Simulation summary

When the recoil ejection of WO from the surface of initially bare W(110), then modified (added O: 3.5 per nm²) (kick along the outward normal to the group WO as a whole with ligands that it shared with its neighbours, which has 10 W-W and 2 O-W bonds to the surface and whose W lies 1.15 Å below the highest atom, 0.85 nm² cell at 0 K) is calculated with r2SCAN molecular dynamics (remark: not checked against measurements), the outward kinetic energy left to the W once it has escaped (estimated after a recoil of 11.77 eV) is 0.11 eV, the outward kinetic energy left to the W once it has escaped (estimated after a recoil of 12.42 eV) is 0.33 eV, the outward kinetic energy left to the W once it has escaped (estimated after a recoil of 13.1 eV) is 0.05 eV and the outward kinetic energy left to the W once it has escaped (estimated after a recoil of 18.59 eV) is 5.81 eV.